First-principles data

gaseous RuHCl3⁻, doublet, anion of: trichlorohydridoruthenium
functional: ωB97X-D3(BJ)
remark: a ground state's spin is unsure
largest Cl-Ru-H angle: 99 degrees